Computed values

| Compound | Case | Functional | Remark | Hf 4f7/2 CLS relative to the substrate component [eV] | Initial-state term of ΔEB(Hf 4f7/2) relative to the substrate line [eV] | Final-state (screening) contribution to the Hf 4f7/2 binding energy shift from the substrate line [eV] |
|---|---|---|---|---|---|---|
| hydroxylated m-HfO2(-111) with terminal and bridging OH coverages of 2.3 and 2.3 nm⁻² | surface Hf atom (bonded to 6 O, and to F of the adsorbate; 1.7 Å below the adsorbate-free surface's top heavy atom; Hf-O 1.96 to 2.56 Å, Hf-adsorbate F 2.33 Å) beside reacted NF3 (split into FN (on O) and 2 × F (on Hf)), θ = 0.76 nm⁻² | r2SCAN ΔSCF on r2SCAN+rVV10 geometries | its lab check passed, but had no case like this; other products may be lower; less sure for a transition metal in a compound | 0.53 | 0.36 | 0.17 |